Computed values

r2SCAN+U run on BaSrNiO₄ (No. 107) finished: theoretical band gap = 0.00 eV
HSE06 run on C₂₈H₁₈Br₄CuF₂N₂O₂ (No. 5) finished: theoretical band gap = 2.96 eV
r2SCAN run on Ca₅As₃H (No. 193) finished: theoretical band gap = 0.83 eV
HSE06 run on Na₃SrEu₂Sb₃ (No. 38) finished: theoretical band gap = 1.08 eV
HSE06 run on YCu3P2 (P-3m1) finished: theoretical band gap = 0.00 eV
HSE06 run on Li₂TlSbCl₆ (No. 148) finished: theoretical band gap = 3.55 eV
r2SCAN run on Mg₂TiFeRh₄ (No. 123) finished: theoretical band gap = 0.00 eV
HSE06 run on BaAg₂CrSe₄ (No. 23) finished: theoretical band gap = 0.00 eV
r2SCAN run on Ca₆N₃I₂Br (No. 164) finished: theoretical band gap = 2.74 eV
HSE06 run on CrIrO₄ (No. 13) finished: theoretical band gap = 0.00 eV
r2SCAN run on La7ScAl8O24 (Pm-3m) finished: theoretical band gap = 3.06 eV
r2SCAN run on Li₂AgAsO₄ (No. 121) finished: theoretical band gap = 1.92 eV